First-principles data

initially clean (11̄02) facet of α-phase Al₂O₃ with HF adsorbed to a surface density of 0.8 × 10¹⁴ molecules/cm², A = 1.22 nm² per surface cell
functional: r2SCAN+rVV10
mean Bader charge of added H bonded to 1 O: 0.66 e
mean length of the H-O bonds formed by added H with O coordination number 1: 0.987 Å

initially bare tetragonal SrTiO3(001), SrO-ended, after adsorbing 5.0 HBr per nm², 1.21 nm² cell
functional: r2SCAN+rVV10
remark: a rebuilt layer, which a real surface needn't reach
mean Bader charge of added Br bonded to 3 Sr: -0.80 e
mean length of the Br-Sr bonds formed by added Br with Sr coordination number 3: 3.050 Å

initially clean ZrN(100) with 4.8 nm⁻² N exchanged for O, A = 0.84 nm² per surface cell
functional: r2SCAN+rVV10
mean Bader charge of added O bonded to 5 Zr: -1.53 e
mean length of the O-Zr bonds formed by added O with Zr coordination number 5: 2.362 Å

H-terminated 4H-SiC(0001) (one H per top Si) with 6.1 H per nm² replaced by I, A = 0.98 nm² per surface cell
functional: r2SCAN+rVV10
remark: on the hexagonally stacked one of this polytype's two terraces
mean Bader charge of added I bonded to 1 Si: -0.54 e
mean length of the I-Si bonds formed by added I with Si coordination number 1: 2.483 Å